* [Ba(C2H5O7P2)(H2O)6]⁻ anion in water, distorted dodecahedral, singlet, ligand bound by 2 phosphoryl O, protonated at alcohol O and phosphoryl O; ligand, in any protonation state: 1-hydroxyethane-1,1-diphosphonate: ωB97M-V/SMD//B3LYP-D4 with no outer waters partial charge on Ba from IAO population analysis 1.82 e, q(1-hydroxyethane-1,1-diphosphonate), IAO -2.71 e, mean IAO partial charge on the H₂O ligands -0.02 e, IAO partial charge of the most positively charged hydrogen atom 0.423 e